| Crystal | Symmetry | Method | Mass density [g/cm^3] | Energy above the convex hull of competing phases [meV/atom] | Density of states at the Fermi level [per eV per atom] |
|---|---|---|---|---|---|
| CrGeO₄ | I4₁md, tetragonal | r²SCAN+U | 5.56 | 22 | 0.04 |